Simulation summary

| compound | symmetry | case | method | theoretical band gap [eV] |
|---|---|---|---|---|
| Zr3Si3Sb8 | P-6, No. 174 | - | GGA-PBEsol | 0.00 |
| marcasite-type NiSb2 | - | +1.2% biaxial strain parallel to (001) | GGA-PBEsol | 0.00 |